Simulation summary

Si [Fd-3m, no. 227], La_i at the interstitial-type Frank partial, Burgers vector 1/3⟨111⟩, line along ⟨110⟩, fault plane (111), core structure: 5/7 ring, with every atom fourfold, one defect per 15.4 Å of line / dielectric-dependent r2SCAN hybrid on r2SCAN geometries (remark: the same calculation in r2SCAN missed its lab check) / defect–dislocation interaction energy at defect charge q = +1, with attraction counted as positive 3.80 eV
α-cristobalite SiO2(101) with 2.4 OSiMe3 and 2.4 OH per nm², C atom (in C4H8O; bonded to 3 H and C) of reacted butanal (turned into C5H11O (with CH3 from the slab, on Si)), coverage 0.61 per nm² / HSE06 ΔSCF on r2SCAN+rVV10 geometries (remark: not checked against measurements; one of several forms of this termination; other products may be lower) / core-level C 1s binding-energy shift (relative to C bonded to 3 H and C in gaseous butanal) -0.94 eV
O(2×1)/Mo(110) with threefold-hollow adsorption at θ_O = 0.5, surface Mo atom (bonded to O and 10 Mo, and to C and Zn of the adsorbate; 1.0 Å below the adsorbate-free surface's top heavy atom) beside intact adsorbed ZnEt2, adsorption density 0.89 nm⁻² / RPBE ΔSCF on r2SCAN+rVV10 geometries (remark: its lab check passed, but had no case like this; at best metastable, as a reacted form is lower) / Fermi-referenced Mo 3d5/2 XPS binding energy calibrated to a single measured peak 228.13 eV / E_B(Mo 3d5/2) − E_B(substrate Mo 3d5/2) 0.24 eV
4H-SiC, P interstitial defect (P_i), 4H host, orientation-averaged, 1×10²⁰ defects per cm³ in charge state +1, scattering by free electrons and holes omitted / PBEsol (partly with r2SCAN force constants) + T-matrix and Boltzmann transport (remark: the same calculation in r2SCAN missed its lab check on dopants that give free carriers; the defect's scattering is probably a little low; from a small supercell, whose images affect the defect strongly) / 300 K lattice thermal conductivity with phonon MFPs boundary-limited to 20 nm 21.7 W/m-K / 300 K lattice thermal conductivity with phonon MFPs boundary-limited to 100 nm 41.3 W/m-K / 300 K lattice thermal conductivity with phonon MFPs boundary-limited to 1000 nm 68.3 W/m-K